At the optB88-vdW level, eta-AuSn4 (Ccce, orthorhombic) ((001) biaxial strain, ε = +1.6%) (remark: without LO-TO splitting) shows a highest optical phonon frequency at Γ of 122 cm-1.